| formula | symmetry | system | functional | remark | result | experimental value |
|---|---|---|---|---|---|---|
| Mn3FeGe2F12 | C2 | on the lattice of Mn3FeSn2F12 | r²SCAN+rVV10 | - | magnetic moment 1.06 Bohr magnetons per atom | - |
| Mo2InGaO8 | Imm2 | at 5 GPa | GGA-PBEsol | - | density of electronic states g(E) within roughly 0.4 eV on either side of the Fermi level 0.385 states/eV per atom; spin polarization near the Fermi level 35.17 %; largest atomic spin magnetic moment 0.934 μ_B | - |
| C14H12Cl6Si2 | P-1 | +0.5% biaxial strain in the (001) plane | HSE06+D3 | - | theoretical min. direct gap 5.260 eV | - |
| CaCu6Ge2 | P4/mmm | - | r²SCAN | - | bulk elastic modulus 104 GPa | - |
| RuIrNi2Al4 | Pmm2 | - | PET-OMat-S (machine-learned potential) | without LO-TO splitting | highest optical phonon frequency at Γ 372 cm⁻¹ | - |
| BaNbAs2O8 | P-3m1 | - | MACE-MPA-0 (machine-learned potential) | - | Hill shear modulus 28.46 GPa; E_VRH 72.88 GPa; elastic stiffness coefficient c11 105.9 GPa; elastic stiffness coefficient c12 48.06 GPa; elastic stiffness coefficient c13 32.59 GPa; elastic stiffness coefficient c33 73.33 GPa | - |
| TiMn2Pt | P4/mmm | spins up-up-down-down | r²SCAN | doubtful | energy difference ΔE with respect to the FM-initialised solution 158.0 meV per Mn atom | - |
| AgS2TaO7 | Cmcm | +0.8% biaxial strain in the (100) plane | rev-vdW-DF2 | - | theoretical bandgap energy 2.31 eV | - |
| Xe | P63/mmc | at 3 GPa | r²SCAN+D3(BJ)-ATM+SOC | - | reciprocal of the direction-averaged inverse hole effective mass 0.854 m_e | - |
| TiF3 | Pm-3m | - | GGA-PBEsol | - | unit-cell parameter a 3.903 angstrom; D_calc 2.928 g/cm^3; mean NN distance 1.952 angstrom | TiF3 (hexagonal, R-3c): density 2.98 g/cm³ (298 K) |
| CTe2 | Cmce | at 2 GPa | SCAN | - | density of electronic states g(E) within roughly 0.2 eV on either side of the Fermi level 0.067 states/eV per atom | - |
| Ag2HgSnS4 | Ama2 | - | GGA-PBEsol | - | theoretical bandgap energy 0.00 eV | Ag2HgSnS4 (orthorhombic): band gap 1.45 eV (77 K) |